Simulation summary

| compound | symmetry | theory | remark | result |
|---|---|---|---|---|
| TlIn3S5 | C2/m | DFT-r2SCAN | - | convex hull distance ΔE$_{hull}$ 0.0 meV atom⁻¹; cohesive energy E$_{c}$ 3.42 eV atom⁻¹; D$_{calc}$ 5.38 g cm⁻³; formation energy with SOC -0.726 eV atom⁻¹ |
| double perovskite Ba$_{2}$SmSbO$_{6}$ | - | DFT-r2SCAN | has imaginary modes | frequency of the most unstable phonon mode -75 cm⁻¹; max. phonon frequency 764 cm⁻¹ |